compound; symmetry; case; functional; theoretical E_g (direct) [eV]
Sn3S2BrCl; Cm, No. 8; cell parameters taken from Pb3S2BrCl; GGA-PBEsol; 0.729
Li2CdSnBr6; R3, No. 146; under biaxial strain of -1.5% in the (10-10) plane; r²SCAN; 2.978
CsMg4Bi3; P4/mmm; -; LDA; 0.623
half-Heusler TaRhSn; -; under biaxial strain of +4.5% in the (001) plane; HSE; 1.506
Ga2AlP3; I-4m2, No. 119; at p = 6 GPa; HSE; 2.470
InAl3P2Sb2; Cm, No. 8; -; LDA; 1.001
MgZnSe2; P-4m2; +2.25% shear strain between [100] and [001]; HSE; 2.852
Li2ZnSiS2Te2; C2, No. 5; -; r2SCAN+SOC; 2.141